crystal, symmetry, case, method, remark, result
gallium(III) arsenide, "F-43m, no. 216", "As replacing Ga at the As-core Frank partial of vacancy type, b = 1/3⟨111⟩, line direction ⟨110⟩, stacking fault on (111), lowest-energy core structure found, one defect per 16.0 Å of dislocation line", DFT-r2SCAN, not checked against measurements, Fermi level above the bulk VBM at which the defect in the bulk changes between charge states +2 and +1 0.22 eV; Fermi level above the bulk VBM at which the defect in the bulk changes between charge states +1 and 0 0.61 eV
silicon carbide, "P63mc, no. 186", "As_Si at the Si core of the vacancy-type Frank partial dislocation, 4H, 1/4[0001] Burgers vector, ⟨11-20⟩ line, (0001) fault, lowest core configuration found, one defect per 12.3 Å of dislocation line", DFT-r2SCAN, not checked against measurements, "+1/0 charge-state transition energy at the dislocation core, referenced to the bulk valence band edge 1.16 eV; 0/-1 charge-state transition energy at the dislocation core, referenced to the bulk valence band edge 1.57 eV"
silicon, "Fd-3m, no. 227", "interstitial Ti at the perfect screw dislocation, Burgers vector 1/2⟨110⟩, line along ⟨110⟩, core structure: glide set, reconstructed with a double period, one defect per 15.4 Å of line", DFT-r2SCAN, not checked against measurements, "+1/0 charge-state transition energy at the dislocation core, referenced to the bulk valence band edge 0.31 eV; Fermi level above the bulk VBM at which the defect in the bulk changes between charge states +1 and 0 0.69 eV"
AlN, P63mc, "Cr on Al's site at the threading edge (a-type) dislocation, Burgers vector 1/3⟨11-20⟩, line along [0001], glide plane (1-100), core structure: 4 ring, one defect per 10.0 Å of line", HSE06 on r²SCAN geometries, not checked against measurements, Fermi level above the bulk VBM at which the defect in the bulk changes between charge states 0 and -1 3.58 eV; Fermi level above the bulk VBM at which the defect in the bulk changes between charge states -1 and -2 5.11 eV